Calculated properties

ScPd5P (P4/mmm); SevenNet-l3i5 (machine-learned potential); bulk modulus 147 GPa
Ti3NbC4 (R-3m); GFN1-xTB (tight binding); bulk modulus 264 GPa